Computed values

## amorphous Ga-Zn-O with Ga:Zn = 5:1, O atom (bonded to 2 Ga and 1 Zn at 1.84 to 2.03 Å) (the lower in coupling of 2 such), defect-free, quenched sample 2
LAK on r2SCAN geometries results
remark: such values missed their lab check; a learned potential made the glass; the sign means little, as η is near 1
C_Q (e²qQ/h) of ¹⁷O: -5.15 MHz